Simulation summary

According to r2SCAN, the Mössbauer hyperfine parameters of 193Ir in IrPdBi₂O₈ (space group P2/m, no. 10) has an Ir isomer shift δ (vs. Ir metal) of 0.02 mm/s. According to r2SCAN, the Mössbauer hyperfine parameters of 193Ir in IrYbSb (space group Pnma, no. 62) has an Ir isomer shift δ (vs. Ir metal) of 0.02 mm/s. According to r2SCAN+rVV10, the Mössbauer hyperfine parameters of 193Ir in Ir₂AuTe₄ (space group Fd3̄m, no. 227) has an Ir isomer shift δ (vs. Ir metal) of -0.34 mm/s. According to r2SCAN, the Mössbauer hyperfine parameters of 193Ir in Al₈Ir₂W (space group Immm, no. 71) has an Ir isomer shift δ (vs. Ir metal) of 0.40 mm/s. At the r2SCAN level, the 193Ir Mössbauer spectrum of HgIr2S4 (space group Fd-3m) shows an Ir isomer shift δ (vs. Ir metal) of -0.51 mm/s. According to r2SCAN, the 193Ir Mössbauer spectrum of Co6Ni5Ir (space group Cmmm) has an Ir isomer shift δ (vs. Ir metal) of 0.95 mm/s. According to r2SCAN, the Mössbauer hyperfine parameters of 193Ir in IrRu (space group Pmmn, no. 59) has an Ir isomer shift δ (vs. Ir metal) of 0.54 mm/s. According to r2SCAN, the Mössbauer hyperfine parameters of 193Ir in IrMgGe (space group Pnma, no. 62) has an Ir isomer shift δ (vs. Ir metal) of -0.11 mm/s.